DFT results

[r²SCAN] extra Cd atom in FSG dielectric (SiOF) (7% F), q = 0, average of the lowest-energy sites of the cells (remark: this method missed its lab check; the glass is a bond-switching model): distance between Cd and the closest atom = 3.13 Å